{"formula": "BaCaSi", "sg": "Pnma", "case": "interstitial C", "xc": "the study of a defect (r²SCAN, against HSE06's band edges)", "defect formation enthalpy at mid-gap EF under the growth conditions most favourable to the defect [eV]": 1.47, "ΔEf of the interstitial (EF at mid-gap, μ of the pure element) [eV]": 1.36}
{"formula": "Nb15 O64 Sr24 V1", "sg": "#160", "xc": "DFT (r2SCAN)", "calculated density [g/cm^3]": 4.69, "energy above the lowest-energy combination of other phases [meV per atom]": 60, "crystal binding energy relative to isolated atoms [eV atom⁻¹]": 6.27}